At the PET-OMAD-S (machine-learned potential) level, SrZrPt<sub>2</sub>Zn<sub>2</sub> (P-3m1) shows an elastic stiffness constant C<sub>44</sub> of 22.44 GPa, a ν<sub>VRH</sub> of 0.356, a speed of sound (longitudinal, polycrystalline) of 3.449 km s⁻¹, a shear sound speed (polycrystalline) of 1.629 km s⁻¹ and an elastic Debye temperature θ<sub>D</sub> of 200.6 K.
According to HSE06, BaSrZnAg (F-43m) has a lowest optical-branch frequency at the BZ center (negative for an imaginary mode) of 50.30 1/cm.
At the r2SCAN+rVV10 level, Hf<sub>3</sub>ZrC<sub>2</sub>N<sub>2</sub> (P-6m2) shows an average volume per atom of 12.1 Å^3/atom.
According to PBEsol, TiV<sub>5</sub>Sn<sub>2</sub> (P-4m2) has an average volume per atom of 15.1 Å^3/atom.
According to AM05, Cu<sub>2</sub>Ga<sub>3</sub> (P-3m1) (+0.75% uniaxial strain along [0001]) has an average volume per atom of 14.9 Å^3/atom.
According to r2SCAN, MgScZnGa (Pmmm) has a ΔH<sub>f</sub> of -0.40 eV/atom.
At the HSE06 level, Sc<sub>3</sub>GaN<sub>4</sub> (Cmmm) (-1.5% biaxial strain in the (010) plane) shows a calculated bandgap energy of 1.57 eV.
According to PBEsol, CaIn3Zn (I4mm) (remark: without LO-TO splitting) has a highest optical phonon frequency at Γ of 217 1/cm.
According to PET-OMat-S (machine-learned potential), Sr<sub>4</sub>GeSeI<sub>2</sub> (P2/m) has a ΔH<sub>f</sub> of -1.42 eV/atom.
According to vdW-DF-cx, Mo5Nb3 (P4/mmm) has a N(E) within ~0.2 eV of E<sub>F</sub> of 0.495 states/eV per atom.
At the r2SCAN level, BeZnS2 (P-4m2) shows a D<sub>calc</sub> of 3.402 g cm⁻³, a nearest-neighbor distance averaged over all atoms of 2.185 angstrom, a mean bond length at the Zn site for 4-fold coordination of 2.307 angstrom and a mean bond length at the Be site for 4-fold coordination of 2.144 angstrom.
In the lab, BaO (Fm-3m) shows a band gap of 4.0 eV (rocksalt). At the MN12-L level, rock-salt BaO (Fm-3m) shows a calculated bandgap energy of 1.94 eV.
According to WC, SrCd<sub>2</sub>O<sub>3</sub> (P-3m1) has an average volume per atom of 14.0 Å^3/atom.
According to PBEsol, LaCu<sub>2</sub>InO<sub>4</sub> (P-3m1) (+1.5% biaxial strain in the (0001) plane) has an energy difference ΔE with respect to the unstrained lattice of 3.255 meV/atom and a mean in-plane stress (negative in compression) of 2.165 GPa.
According to r2SCAN, Cd3ZnS2Te2 (P3m1) (at 1.5 GPa) has an average volume per atom of 27.7 Å^3/atom.
At the PBEsol level, Li2In2Se3Te (C2) shows a m<sub>e</sub>* of 0.20 m_0.
According to PBEsol, Mg<sub>2</sub>RuGa<sub>3</sub> (R-3m) (-3% biaxial strain in the (0001) plane, other dimensions held) (remark: without LO-TO splitting) has a highest optical phonon frequency at Γ of 353 1/cm.
According to HSE06+BSE, SrBaSSe (R3m) has a refractive index n at 589 nm with electron-hole interaction of 2.482.
According to mBJ, Al<sub>2</sub>PSb (Pmn2<sub>1</sub>) (on the lattice of Ga2PSb) has a calculated bandgap energy of 1.05 eV.
According to optB88-vdW, NbMoN (P4/nmm) has an average volume per atom of 12.6 Å^3/atom.
According to HSE06, HfTi2O (Cmmm) has a lowest optical-branch frequency at the BZ center (negative for an imaginary mode) of 148.3 1/cm.
At the PET-MAD-S 1.6 (machine-learned potential) level, Ba<sub>2</sub>Ca<sub>3</sub>Ge (R-3m) (remark: without LO-TO splitting) shows a highest optical phonon frequency at Γ of 210 1/cm.
At the PET-OMat-S (machine-learned potential) level, Y<sub>2</sub>ZrCu<sub>3</sub> (P-3m1) shows a lowest optical-branch frequency at the BZ center (negative for an imaginary mode) of 52.05 1/cm.
At the r2SCAN level, NaCuSe (Cmcm) (at 8 GPa) (remark: doubtful: two programs disagree under PBEsol) shows a lowest optical-branch frequency at the BZ center (negative for an imaginary mode) of 49.23 1/cm.
According to MACE-MPA-0 (machine-learned potential), caesium tungstate (Cs<sub>2</sub>WO<sub>4</sub>) (I-42m) (remark: without LO-TO splitting) has a highest optical phonon frequency at Γ of 839 1/cm.
At the MACE-MPA-0 (machine-learned potential) level, SnZnS2 (R-3m) shows a ΔH<sub>f</sub> of -0.40 eV/atom.
According to GAM, Cs4RbAgO2Te (P4/mmm) (remark: doubtful) has an ε<sub>∞</sub> (isotropic average) of 3.700 and a static refractive index n(0) averaged over directions of 1.923.
At the QSGW level, CO2 (R-3m) (at 3 GPa) shows a calculated bandgap energy of 11.93 eV.
At the LDA level, FeRuRhGe (F-43m) shows a magnetization M of 1.02 μB/atom.
At the r2SCAN level, ZnV4GaC2 (P-6m2) shows an average volume per atom of 11.8 Å^3/atom.
At the PBEsol+DMFT level, α-vanadia (+1.5% biaxial strain in the (100) plane) shows a largest persistent d-electron local moment in the paramagnet of 0.000 μ_B and a maximum equal-time d-shell moment of 1.463 μ_B.
At the LDA level, BeZnSnSiAs<sub>4</sub> (I-4) shows a directionally averaged hole effective mass (harmonic mean) of 0.141 m_0 and a mixing enthalpy with respect to I-4 Be<sub>2</sub>SnSiAs<sub>4</sub> and I-4 Zn<sub>2</sub>SnSiAs<sub>4</sub> of 17.26 meV/atom.